Computed values

Sc4Ir3Pd (P4/mmm) | r²SCAN | ratio of absorption cross-section to particle volume for a small sphere suspended in water at wavelengths of 400 to 700 nm 23 μm²/μm³ | ratio of absorption cross-section to particle volume for a small sphere suspended in water at wavelengths of 700 to 1350 nm 4.1 μm²/μm³
SnZn4Au4 (I4/m) | r²SCAN | ratio of absorption cross-section to particle volume for a small sphere suspended in water at wavelengths of 400 to 700 nm 9.2 μm²/μm³ | ratio of absorption cross-section to particle volume for a small sphere suspended in water at wavelengths of 700 to 1350 nm 1.9 μm²/μm³